With r²SCAN+U, we obtain for V2O3F (space group Cmcm) (at 300 K) a heat-carrier mean free path (median) of 41 nm, a median group velocity of heat-carrying phonons of 3.9 km/s and a median τ of heat-carrying phonons of 9.6 ps.